First-principles data

According to HSE, Hf_Si-Si_N in beta-Si₃N₄ (No. 176) (charge 0, spin 1/2, on the N site with 3 Si at a mean 1.74 Å, about C1 symmetry, nucleus: Si with 1 N at 2.03 Å and 2 Si at 2.34 to 2.35 Å, part of the defect and with the most spin) has a spin-up minus spin-down electron count in the atom's Voronoi cell of 0.419 electrons, a PAW-sphere s spin population of the atom of 0.014 electrons, a Np↑ − Np↓ in the atom's PAW sphere of 0.162 electrons and a Nd↑ − Nd↓ in the atom's PAW sphere of 0.003 electrons.
According to optB88-vdW//rev-vdW-DF2, the reaction WOCl4(g) + 3 SiH3N(CH3)2(g) → WSi2(s) + SiCl4(g) + 2 CH3NCH2(g) + HCN(g) + CO(g) + 8 H2(g) (remark: this method missed its lab check, putting depositions too far uphill) has an electronic energy of reaction of 4.62 eV, a Gibbs reaction energy at 200 °C, all gases at 1 bar each of -1.76 eV, a Gibbs reaction energy at 300 °C, all gases at 1 bar each of -2.85 eV and a Gibbs reaction energy at 400 °C, all gases at 1 bar each of -3.95 eV.
At the r2SCAN+rVV10//rev-vdW-DF2 level, C atom adsorbed on Mo(110) at a Br precoverage of 6.2 nm⁻² (slab cell with a surface area of 1.12 nm²) (remark: the same calculation in rev-vdW-DF2 missed its lab check on clean surfaces) shows a reaction energy of formation from gaseous CH₄ and gaseous H₂ of 1.02 eV and a coverage-induced change in adsorption energy from the clean surface (positive if weaker) of 0.08 eV.
According to HSE06-D3(BJ)//r2SCAN+rVV10, the reaction O-H* + O-AlMe2* → (O)2AlMe* + CH4 (later ligand exchange; following O-H* + AlMe3 → O-AlMe2* + CH4; the grafted Al is bonded to two O and one OH of the surface) on monoclinic HfO₂(001) bearing 7.6 bridging OH per nm² (hydroxylated) (A_cell = 1.06 nm²) (remark: r2SCAN+rVV10 missed its lab check on barriers) has an Ea of 0.71 eV.
At the r2SCAN on HSE06 geometries level, the Re_Ti defect in rutile TiO₂ (charge 0, spin 3/2, about D2h symmetry, nucleus: Ti with 6 O at 1.93 to 1.99 Å, 3.58 Å from the atom with the most spin, mean of 4 alike) (remark: hardly checked against measurements for such a metal; much of the isotropic part may be the PAW potential's error; the orbital term is left out, and may be large; in a test radical the isotropic part was over 25% off the all-electron value) shows an A_iso(⁴⁷Ti) of -0.40 MHz.
According to r2SCAN on r2SCAN+rVV10 geometries, a surface Zr atom (bonded to 6 O and H; 1.1 Å below the adsorbate-free surface's top heavy atom) beside intact adsorbed SiH3(NiPr2) on ZrO₂(1̄11) (monoclinic, clean surface) (at a coverage of 0.75/nm²) has a Bader effective charge of zirconium in the ground state of 2.62 e and a final-state Bader charge of Zr, including the core-hole charge of 2.64 e.
At the HSE level, C on O's site next to a vacancy of O in beta-Ga2O3 (C2/m) (on the O site with 3 Ga neighbours at a mean 1.91 Å and the O site with 4 Ga neighbours at a mean 2.01 Å, net spin 1 μB at charge -1 and 0 μB at charge -2, in a metastable form at charge -2) (remark: one charge is never the lowest (negative U)) shows a (−1/−2) charge transition level above the VBM of 3.88 eV and a (−1/−2) charge transition level below the CBM of 0.33 eV.
At the B3LYP-D4/C-PCM level, aqueous Si(GeH3)3-OH (before any attack on the bond shown by the dash) shows an interatomic distance r(Si-O) for the bond to the departing group of 1.680 Å.
According to r2SCAN+rVV10, a parallel-plate capacitor of wurtzite-type Al₀.₆₇Sc₀.₃₃N(0001) with both Pt(111) plates grounded (8 cation planes thick, ordered alloy with zigzag chains of the rarer cation, fcc Pt strained to fit the film, abrupt single-domain model, with Ti in place of the metal of the electrode's first plane at its top interface, at the bottom electrode) (remark: this method missed its lab check; an electrode reconstructed; includes any change in the interface's bonding) has a change in electron Schottky barrier height on polarization reversal (P away from minus toward the electrode) of -0.57 eV and an effective screening length of the electrodes of -0.023 Å.
At the PBEsol ΔSCF on r2SCAN+rVV10 geometries level, a Cl atom (bonded to 3 Ag of the surface) of the adsorbed product of the step TiCl4 → TiCl3* + Cl* on bare Ag(111) (coverage 0.87 per nm²) (remark: not checked against measurements; the product may have lower forms) shows a Cl 2p3/2 BE shift (after adding the work function of the surface without adsorbates, reference: Cl attached to Ti in TiCl₄ vapor) of -3.75 eV.
At the HSE06 on r2SCAN geometries level, a Ga atom (neighbours O at 1.82, 1.87, 1.94 and 1.97 Å; nearest metal Ga at 2.84 Å; 1.64 Å from the defect) at an O vacancy with one H 2.3 Å away (charge 0; as H on metal; the missing O was bonded to 3 Ga; the metals nearest to the vacant site are Ga at 1.6 Å, Ga at 1.7 Å, Ga at 1.9 Å, Zn at 3.2 Å and Ga at 3.3 Å) in amorphous Ga-Zn-O with Ga:Zn = 5:1 (remark: a learned potential made the glass; this form is never the stable one in HSE06) shows an integrated s spin density within the atom's PAW sphere of 0.035 electrons, a np↑ − np↓ within the atomic PAW sphere of 0.037 electrons and a d component of the site-projected spin magnetisation (PAW sphere) of 0.015 electrons.
According to r2SCAN+rVV10, the reaction In-O + HF → In-F + H-O of one molecule with one In-O bond in a-InGaZnO₄ (for a single typical 2.13 Å bond, target In 6-fold coordinated by O, leaving O attached to 1 Ga and 2 In at 98° and 136° to the bond) (remark: this method missed its lab check on reaction energies; a learned potential made the glass; other bonds change too; the search is unsure in glasses with a metal; the molecule falls apart with no barrier; the attacked bond doesn't fully break) has a Gibbs energy of reaction ΔrG (25 °C, all partial pressures 1 bar) of -0.21 eV, a Gibbs energy of reaction ΔrG (400 °C, all partial pressures 1 bar) of 0.38 eV and a Gibbs energy of reaction ΔrG (900 °C, all partial pressures 1 bar) of 1.13 eV.
According to r²SCAN, a Zn atom (neighbours O at 1.89, 1.90 and 1.95 Å; nearest metal Zn at 2.83 Å; 2.84 Å from the defect) at an O vacancy (charge +2; the missing O was bonded to 4 Zn; nearest metals Zn at 2.2 Å, Zn at 2.6 Å, Zn at 2.8 Å, Ga at 3.1 Å and Zn at 3.3 Å) in amorphous Ga-Zn oxide (Ga:Zn = 1:2) (remark: not checked against measurements; a learned potential made the glass; includes a lasting rearrangement of the glass; without the cell's charged background, about 0.2 eV higher per unit of positive charge; with the core hole its sign may differ) has an initial-state Zn 1s core-level shift (CLS) from the mean Zn binding energy in the defect-free film of 0.26 eV and a change in the atom's initial-state Zn 1s binding energy on introducing the defect of 0.40 eV.
At the DD-PBE0 on HSE06 geometries level, Be on B's site next to a vacancy of N in BN (F-43m) (charge -1, spin 1/2, about Cs symmetry, nucleus: Be with 3 N at 1.67 to 1.70 Å, part of the defect, 2.48 Å from the atom with the most spin) shows an isotropic hyperfine coupling constant for ⁹Be of 3.28 MHz, an axial component b of the beryllium-9 hyperfine tensor (A∥ = A_iso + 2b) of -0.98 MHz, a quadrupole interaction constant eQV_zz/h for ⁹Be of 0.78 MHz and a spin-up minus spin-down electron count in the atom's Voronoi cell of 0.035 electrons.
At the optB88-vdW on rev-vdW-DF2 geometries level, an ordered monolayer of the carboxylic acid C13H26O2 (R-COOH → RCOO* + ½ H2, R = dodecyl) on bare WC(0001), ending in W (2-molecule cell, 3.9 molecules/nm²) (remark: not checked against measurements; noisy by about 0.05 eV) shows a surface work function prior to functionalisation of 5.10 eV.
According to a collision-limit estimate on ωB97M-V//PBE0-D3(BJ) with Lindemann falloff, the gas-phase reaction CH2CHNCCH2 → CH2CN + CH2CH (remark: not checked against measurements) has a decadic logarithm of the maximum rate coefficient in s⁻¹ at 300 °C in 100 Pa of N₂ of -7.5.
According to r2SCAN+rVV10, a short-circuited Ru(0001)/Hf₀.₅Zr₀.₅O₂(111)/Ru(0001) capacitor with a polar Pca2_1 film (6 cation planes thick, ordered alloy, hcp Ru strained to fit the film, abrupt single-domain model, polarization counted from cubic fluorite, polarized from bottom to top, with one added O atom just under cation plane 6 from the bottom (by its place in the cubic fluorite), one per 45 Å², neutral cell) (remark: not checked against measurements; the added atom left the layer that it was put in) has a formation energy of the added O, relative to O₂ at 0 K, uncorrected of -3.34 eV, a Bader electron transfer ΔN (defect → bottom-electrode atoms) of -0.04, an excess Bader electron count due to the defect, summed over the top electrode's own atoms of -0.82 and a Bader charge of the added O of -1.16 e.
At the HISS level, an N vacancy near the SiO₂/GaN interface, polar faces of GaN (5.9 Å inside GaN from its N-polar (0001̄) interface with SiO₂ (interface 2), bonded to 4 Ga) (remark: one site in one model; a metastable level in HSE06; not converged with the cell's size; the same calculation in HSE06 missed its lab check) shows a trap energy ET − EV for the +3/+2 transition, with respect to the GaN valence band of 0.92 eV.
At the RPBE//r2SCAN+rVV10 level, the reaction H(g) → H(surface) on NbN (100) surface, bare before adsorption, with 10.3 × 10¹⁴ H atoms/cm² adsorbed (0.78 nm² slab cell) (remark: not checked against measurements; a rebuilt layer, which a real surface needn't reach) shows a ΔEr averaged over coverage from 0 to this value of -2.26 eV.
At the PBEsol ΔSCF on HSE06 geometries level, a Si atom (bonded to 3 O at 1.59 Å and 1 F at 1.64 Å; bonded to the added F; 1.7 Å into the amorphous SiO2 from the interface) at an O vacancy with added F (charge +1; 0.5 Å into the amorphous SiO2 from the interface) in a stack of amorphous SiO2 on amorphous InGaZnO4 (model 2) (remark: atoms' shifts narrowly missed their lab check; one small model of the interface; includes a wider rearrangement of the stack; the frozen core made Si's shifts 12% too large in test molecules) shows a Si 2p core-level shift relative to the same atom in the defect-free structure of 0.95 eV, a Si 2p ΔBE, initial-state part (with defect minus without, same atom) of 0.77 eV and a contribution of final-state screening to the silicon 2p XPS shift compared with the same atom without the defect of 0.18 eV.
According to HSE, an aluminum substitutional on silicon adjacent to a vanadium substitutional on silicon in 4H-SiC (charge-state-specific ground-state geometry) (remark: the pair may not be bound; not checked against measurements) has a V_rel (q = -2, EF = VBM) of 10.2 Å3, a relaxation volume in charge state -2 with the Fermi level at the conduction band minimum of 9.5 Å3, a dΔE_f/dε for (001) in-plane biaxial strain (positive in tension), q = -2, εF = 0 at the VBM of -246 meV/%, a minimum ∂E_form/∂ε over orientations, uniaxial tension along [100] with lateral relaxation, charge state -2, Fermi level at Ev of -98 meV/% and an upper limit over orientations of the formation energy vs. tensile strain slope, uniaxial stress along [100], charge -2, Fermi energy at the valence band edge of -95 meV/%.
At the LAK on r2SCAN geometries level, an O atom (bonded to 2 Ga and 1 Zn; 2.22 Å from the defect) at an O vacancy (charge +2; the missing O was bonded to 2 Ga and 2 Zn; nearest metals Ga at 1.8 Å, Ga at 2.0 Å, Zn at 2.1 Å, Zn at 2.6 Å and Zn at 3.4 Å) in amorphous Ga-Zn oxide (Ga:Zn = 1:1) (remark: such values missed their lab check; a learned potential made the glass; the sign means little, as η is near 1) shows a ¹⁷O NMR quadrupolar coupling parameter C_Q of 4.91 MHz.
According to LAK on r2SCAN geometries, an O atom (bonded to 4 In; 3.81 Å from the defect) at an O vacancy (charge +2; the missing O was bonded to 2 In and 1 Ga; nearest metals Ga at 2.6 Å, In at 2.6 Å, In at 2.8 Å, In at 3.2 Å and In at 3.4 Å) in amorphous In-Ga-O with In:Ga = 2:1 (remark: such values missed their lab check; a learned potential made the glass; includes a lasting rearrangement of the glass) has a ¹⁷O NMR quadrupolar coupling parameter C_Q of -2.81 MHz.
At the r²SCAN level, Te_As-Hᵢ in AlAs (in the q = 0 charge state) shows a net atomic charge from Bader analysis for one As atom 6.1 Å from the center of the defect of -1.99 e.